Simulation summary

| compound | symmetry | case | method | result |
|---|---|---|---|---|
| Mg₂RhSn | P6₃/mmc | gold atom occupying a rhodium lattice site, sublattice concentration 1/8 | r2SCAN | density of states within about 0.4 eV of the Fermi energy 0.285 states/eV per atom |
| Pt₂NiAl₃ | R3m | gallium atom occupying an aluminum lattice site (site 2 of 3), 8.33% Ga substitution | r2SCAN+rVV10 | density of states within about 0.4 eV of the Fermi energy 0.471 states/eV per atom |
| CoCuSn₂ | P6̄m2 | neutral tin antisite on the copper site, 32-atom supercell | AM05 | density of states within about 0.4 eV of the Fermi energy 0.722 states/eV per atom |
| HfZr₂C₃ | I4/mmm | boron atom occupying a carbon lattice site (next to 4 Hf and 2 Zr), sublattice concentration 1/15 | PBEsol | density of states within about 0.4 eV of the Fermi energy 0.187 states/eV per atom |
| Hf3ZrC2N2 | P4mm | P substituting for C (next to 5 Hf and 1 Zr), 1 in 8 | optB88-vdW | density of states within about 0.4 eV of the Fermi energy 0.234 states/eV per atom |
| TaNb2Rh3 | P4/mmm | - | r2SCAN | density of states within about 0.4 eV of the Fermi energy 0.775 states/eV per atom |
| Mn2TiCrTe6 | R3 | - | HSE06 | density of states within about 0.4 eV of the Fermi energy 0.387 states/eV per atom; near-E_F spin polarization 14.89 %; highest spin magnetic moment among all atomic sites 4.522 μB |
| Ir₃Rh₂ | I4/mmm | neutral rhodium-site vacancy, 25-atom supercell | optB88-vdW | density of states within about 0.4 eV of the Fermi energy 1.131 states/eV per atom |